First-principles data

- alpha-quartz SiO₂, (V_Si + Liᵢ) complex, charge -2, spin 1/2, about C1 symmetry, nucleus: O with 1 Si at 1.60 Å and 1 Li at 1.89 Å, with the most spin: r2SCAN on HSE06 geometries (remark: HSE06, which gave the structure, may spread the hole too far; in a test radical the isotropic part was over 25% off the all-electron value) ¹⁷O hyperfine coupling (Axx + Ayy + Azz)/3 -83.8 MHz, oxygen-17 anisotropic hyperfine constant b, defined by A∥ = a + 2b -93.5 MHz